Calculated properties

Compound & Symmetry & Case & Theory & Remark & Formation energy [eV per atom] \\
\hline
Mg$_{2}$Zn$_{2}$S$_{3}$Se & P3m1 & - & PBE+D3(BJ) & doubtful: it includes the strain energy of another functional's geometry & -1.09 \\
Fe6Co5Ni & Pmmm & - & r2SCAN meta-GGA & doubtful: it includes the strain energy of another functional's geometry & -0.19 \\
copper antimony ditelluride & Pmn2$_{1}$ & - & PET-MAD-S 1.6 (machine-learned potential) & doubtful: it includes the strain energy of another functional's geometry & 0.13 \\
Hf2NS & Pmm2 & - & DFT (PBE) & - & -1.32 \\
Mg$_{2}$CdCaTe$_{4}$ & Cm & - & PW91 & doubtful: it includes the strain energy of another functional's geometry & -0.91 \\
Zr$_{3}$Fe$_{4}$Si$_{4}$ & Immm & - & DFT (PBE) & - & -0.70 \\
Sr$_{2}$TiBiO$_{6}$ & Fm$\bar{3}$m & - & r2SCAN meta-GGA & doubtful: it includes the strain energy of another functional's geometry & -2.63 \\
WSSe & R3m & - & r2SCAN meta-GGA & doubtful: it includes the strain energy of another functional's geometry & -0.73 \\
Pb4PtO6 & R-3c & - & r2SCAN meta-GGA & doubtful: it includes the strain energy of another functional's geometry & -1.05 \\
PtAuGe2 & Pnnm & - & r2SCAN meta-GGA & doubtful: it includes the strain energy of another functional's geometry & -0.13 \\
Zr$_{2}$SeTe$_{3}$ & P$\bar{3}$m1 & ordered, space group P$\bar{3}$m1, 20% unlike pairs & PBE+D3(BJ) & - & -0.87 \\
Na$_{2}$BiSbO$_{4}$ & C2 & ordered, space group C2, 67% unlike pairs & MACE-MPA-0+D3(BJ) (machine-learned potential) & - & -1.66 \\
NbSSe & P3m1 & - & PBE+D3(BJ) & - & -1.01 \\
LiY$_{2}$ZnIn$_{2}$ & P$\bar{6}$m2 & - & DFT (PBE) & - & -0.40 \\
Ge$_{5}$Si$_{9}$ & Cm & - & DFT (PBE) & - & 0.02 \\
AlB$_{6}$As$_{7}$ & Fmm2 & - & vdW-DF & doubtful: it includes the strain energy of another functional's geometry & 0.40 \\